HfTa2Mn3, (110) film, about 9 Å thick, with Fe for the outermost Mn
functional: r²SCAN
remark: doubtful
workfunction: 4.57 eV